We ran MACE-MPA-0 (machine-learned potential) on HfZr2TiSe8 [P-42m] and found that its formation enthalpy is -1.02 eV atom⁻¹.